First-principles data

Calculations on Ge₃F₈ [P1̄] (spin-restricted) with r²SCAN yield a D_calc of 3.98 g/cc and a crystal binding energy relative to isolated atoms of 4.07 eV/atom. With r²SCAN, we obtain for Heusler LuPd2Pb [Fm-3m] a D_calc of 12.78 g/cc, a decomposition energy ΔEd (compound minus competing phases) of 11 meV/atom, a crystal binding energy relative to isolated atoms of 4.56 eV/atom and a total density of states (TDOS) at EF of 0.41 per eV per atom.